Calculated properties

ordered Zn0.8Hg0.2Se0.2Te0.8 (space group No. 1) (+0.8% (001) biaxial strain) was studied in r²SCAN, where its average volume per atom equals 28.8 Å3/atom.
Ti3Nb2V2N7 (space group R3m) (+0.75% biaxial strain in the (0001) plane) was studied in PBEsol, where its average volume per atom equals 9.5 Å3/atom.
Within PBEsol, RuNi4Al5 (space group No. 123) is found to have an average volume per atom of 12.1 Å3/atom.
Within HSE06, LiSc2BiO6 (space group No. 146) (R3 atomic arrangement with 12% mixed pairs) is found to have an average volume per atom of 12.4 Å3/atom.
BaMn2PSb (space group No. 107) (magnetic moments reversed on every other (001) plane) was studied in PBEsol, where its average volume per atom equals 20.5 Å3/atom.
Within PBEsol, ScAg2O4 (space group I41/a) (+1.5% uniaxial strain along [001]) is found to have an average volume per atom of 11.4 Å3/atom.
ordered Cd0.375Hg0.125Zn0.5Se (space group No. 160) (under 4.5 GPa) was studied in Stillinger-Weber (force field), where its average volume per atom equals 23.5 Å3/atom.
CdScPdNi (space group No. 131) was studied in PBEsol, where its average volume per atom equals 15.9 Å3/atom.